With DFT (PBEsol), we obtain for Nb5TaP6 (Pmm2) a ΔHf of -1.08 eV/atom.

With SevenNet-l3i5 (machine-learned potential), we obtain for CuSnO2 (P4mm) (remark: doubtful: it includes the strain energy of another functional's geometry) a ΔHf of -0.85 eV/atom.

Calculations on Pd4SnTe5Se5 (P3m1) with vdW-DF-cx yield a ΔHf of -0.23 eV/atom.

Calculations on GaAlN2 (Pmc21) with PET-OMAD-S (machine-learned potential) yield a ΔHf of -1.05 eV/atom.

With optB88-vdW, we obtain for Sn2Au3Ni3 (Pmm2) a ΔHf of 0.10 eV/atom.

Calculations on In13Co9Sr4 (P-6m2) with DFT (PBE) yield a ΔHf of 0.01 eV/atom.

With SevenNet-0 (machine-learned potential), we obtain for Ni2SrAs2 (I4/mmm) a ΔHf of -0.68 eV/atom.

With DFT (PBE), we obtain for Ru2TaTi (P4/mmm) a ΔHf of -0.53 eV/atom.

With DFT (PBEsol), we obtain for GaZn4Ni5 (P4/m) (remark: doubtful: it includes the strain energy of another functional's geometry) a ΔHf of -0.28 eV/atom.

With PBE+D3(BJ), we obtain for MoReS2Te2 (P3m1) a ΔHf of -0.34 eV/atom.

With DFT-LDA, we obtain for ordered Mg0.6Zn0.4O (I4/mmm) a ΔHf of -2.34 eV/atom.

Calculations on CuAuClI (Pmm2) with vdW-DF-cx yield a ΔHf of -0.11 eV/atom.

Calculations on a sheet of NbSe2 with SevenNet-0 (machine-learned potential) yield a ΔHf of -0.81 eV/atom.

With DFT (PBE), we obtain for CsCl-type PdMn a ΔHf of -0.22 eV/atom.

With DFT (PBE), we obtain for WGe2SiO8 (P3) (remark: doubtful: it includes the strain energy of another functional's geometry) a ΔHf of -1.85 eV/atom.

With LAK, we obtain for HfSi2N4 (I-42d) (remark: doubtful: it includes the strain energy of another functional's geometry) a ΔHf of -1.32 eV/atom.

With PET-MAD-S 1.6 (machine-learned potential), we obtain for ordered CuCl0.25I0.75 (Cm) a ΔHf of -0.35 eV/atom.

Calculations on NiPtFe2 (R-3m) with DFT-LDA (remark: doubtful: it includes the strain energy of another functional's geometry) yield a ΔHf of 0.05 eV/atom.

Calculations on ordered CdS0.2Te0.8 (R3m) with PET-OMat-S (machine-learned potential) yield a ΔHf of -0.47 eV/atom.

With DFT (PBEsol), we obtain for IrTaSi (Pnma) a ΔHf of -0.86 eV/atom.

With MACE-MPA-0 (machine-learned potential), we obtain for CdCa5O6 (Cm) a ΔHf of -2.72 eV/atom.

With DFT (PBE), we obtain for HfZrSr2O6 (P4/mmm) a ΔHf of -3.32 eV/atom.

With DFT (PBEsol), we obtain for NbGaSn2O6 (P4/mmm) a ΔHf of -1.84 eV/atom.

With SevenNet-l3i5+D3(BJ) (machine-learned potential), we obtain for ZrHfPb2O6 (P4mm) a ΔHf of -2.55 eV/atom.